{"formula": "ZrO2(-111) (monoclinic, hydroxylated, bridging OH at 4.5 nm⁻²)", "case": "N atom (bonded to 3 H, and to Zr of the surface; donating an H bond to O) of intact adsorbed NH3, surface coverage 0.75 nm⁻²", "xc": "r2SCAN+rVV10", "remark": "a bond of the surface opens", "shortest N–H bond length [Å]": 1.01, "maximum N–H bond length [Å]": 1.03, "d(N–Zr_surf) [Å]": 2.40, "H···O distance as donor D in D–H···O [Å]": 1.98, "height above the topmost non-hydrogen atom of the adsorbate-free surface [Å]": 0.7}